DFT results

diamond cubic Si (Fd-3m), Mn on Si's site, charge -1, spin 2, about Cs symmetry, nucleus: Si with 3 Si at 2.33 to 2.36 Å and 1 Mn at 2.47 Å, 2.47 Å from the atom with the most spin
functional: PBEsol on HSE06 geometries
remark: may be spin-contaminated
net spin on the atom (in its Voronoi cell): -0.064 electrons

cubic In<sub>2</sub>O<sub>3</sub>, complex formed by a missing O atom and the H interstitial, total magnetic moment 1 μB for q = +2 and 0 μB for q = +1, metastable configuration at q = +2
functional: DD-r2SCAN
remark: one charge is never the lowest (negative U); the pair isn't bound at some charges; one vibration describes it poorly; the host also self-traps holes; from an extrapolated curve; such barriers missed their lab check, and real ones can be far lower
Marcus capture barrier (hole capture at charge +1): 0.00 eV